* fluorine substituting for oxygen in amorphous InGaZnO₄ with a low density of 5.53 g/cm³, at an O site originally bonded to Ga at 1.83 Å, Zn at 1.98 Å, In at 2.16 Å, Zn at 2.49 Å: DFT (r2SCAN) (remark: a learned potential made the glass; not checked against measurements; one site in one model) V_O filling energy per ½F₂ (charge 0 vacant, +1 occupied, εF at the CBM, negative if energy is released) -4.70 eV, V_O filling energy per ½F₂ (charge +2 vacant, +1 occupied, εF at the CBM, negative if energy is released) -5.30 eV